Calculated properties

| formula | system | theory | remark | result |
|---|---|---|---|---|
| Cl/Si₀.₅Ge₀.₅(100)-(2×1) (two Cl per dimer, one on each atom) | SiH3Cl adsorbed, 1.22 nm² surface unit cell | r2SCAN+rVV10 | one random arrangement of the alloy | dipole moment change per cell upon adsorption (positive end outward = positive) -0.02 e Å; ZPE correction to the adsorption energy 0.02 eV; adsorption entropy ΔS_ads at 250 °C and 1 bar, harmonic approximation -124 J/(mol K) |
| amorphous SiO2 with 4.1 OH per nm² | reaction [C8H18O3P]* + Ru(tmm)(CO)3 → [C8H18O3P]Ru(tmm)(CO)2* + CO (Ru(tmm)(CO)3 = tricarbonyl(trimethylenemethane)ruthenium) at a full inhibitor layer of octylphosphonic acid (bound by OctPO3H2 + OH* → PC8H18O3* + H2O; 4.1 per nm²), 1.45 nm² cell, gas at 10 Pa | transition-state theory on HSE06-D3(BJ)//r2SCAN+rVV10 | not checked against measurements; from a constrained structure, not a true saddle; one patch of a glass that a learned potential made; the final products' energy is unknown; the slab has a lower form; with estimated vibrations | log10 of the net rate per site in s⁻¹ at 150 °C, ignoring competing reactions -51.3; log10 of the net rate per site in s⁻¹ at 250 °C, ignoring competing reactions -41.8; log10 of the net rate per site in s⁻¹ at 350 °C, ignoring competing reactions -35.4 |
| W native oxide, modeled as a-WO₃ with 4.1 OH/nm² | reaction O-[C5H13O2Si]* + HfCl4 → O-HfCl3* + [C5H13O2Si]Cl at a full inhibitor layer of trimethoxy(propyl)silane (bound by Si(nPr)(OMe)3 + H* → SiC5H13O2* + CH4O; 2.0 per nm²), less one molecule per cell,, 1.46 nm² surface unit cell | optB88-vdW//r2SCAN+rVV10 | not checked against measurements; one patch of a glass that a learned potential made | energy of the separated products relative to the separated reactants 0.34 eV |
| bare W(110) | MoCl5 adsorbed on a full inhibitor layer of 1,2-ethanedithiol (bound by ethanedithiol → C2H5S2* + ½ H2; 3.4 per nm²), 1.48 nm² cell | r2SCAN+rVV10 | the adsorbed precursor is ionized, so this holds only at about one per cell | shortest Cl–H distance between the molecule and an inhibitor (Cl in the molecule, H in the inhibitor) 2.51 Å; z-position of the precursor Mo relative to the top heavy atom of the undisturbed layer 2.0 Å; net charge of the adsorbed molecule by Bader charge analysis -0.97 e |
| clean Rh(111) surface | tetrakis(dimethylamido)hafnium adsorbed on a full inhibitor layer of (dimethylamino)trimethylsilane (bound by SiMe3(NMe2) → SiC5H14N* + ½ H2; 2.0 per nm²), 0.99 nm² surface unit cell | transition-state theory on optB88-vdW//r2SCAN+rVV10 | not checked against measurements; its electronic state is in doubt; r2SCAN+rVV10's magnetism here may be an artefact; with estimated vibrations | Arrhenius activation energy of molecular desorption at 250 °C 1.15 eV; log10 of the molecular desorption rate constant in s⁻¹ at 150 °C 5.4; log10 of the molecular desorption rate constant in s⁻¹ at 250 °C 8.0; log10 of the molecular desorption rate constant in s⁻¹ at 350 °C 9.8 |
| TiN(111) terminated by a full O overlayer where the next N plane would sit, with one H per three O | reaction O-H* + MoO2(acac)2 → O-MoO2(acac)* + Hacac (MoO2(acac)2 = bis(acetylacetonato)dioxomolybdenum), 1.62 nm² surface unit cell | optB88-vdW//r2SCAN+rVV10 | r2SCAN+rVV10 missed its lab check on barriers; a structure isn't fully relaxed; includes a rearrangement of the surface; other bonds change too; the path was followed in a higher electronic state | Ea from the adsorbed state 1.59 eV |
| bare Mo(110) | reaction [C4H9S]* + Si(NCO)4 → NCO* + [C4H9S]Si(NCO)3 at a full inhibitor layer of butanethiol (bound by BuSH → C4H9S* + ½ H2; 5.9 per nm²), 1.54 nm² cell, gas at 10 Pa | transition-state theory on optB88-vdW//r2SCAN+rVV10 | not checked against measurements; from a constrained structure, not a true saddle; the top may be a constrained point on the way into the layer; with estimated vibrations | log10 of the reverse rate constant in s⁻¹ at 250 °C 3.6; log10 of the reactive sticking probability at 250 °C -30.3 |
| clean Ru(0001) surface | reaction Hf(NMe2)4 → C8H23HfN4* + H* (by C-H scission; Hf(NMe2)4 = tetrakis(dimethylamido)hafnium) at a full inhibitor layer of phenol (bound by phenol → C6H5O* + ½ H2; 2.5 per nm²), less one molecule per cell,, 1.57 nm² surface unit cell | optB88-vdW//r2SCAN+rVV10 | not checked against measurements; an unconfirmed saddle | ETS − E(separated reactants) -0.47 eV; Ea from the adsorbed state 0.73 eV; change in transition-state energy on inhibition, inhibited minus uninhibited, most favourable site on each surface 2.25 eV |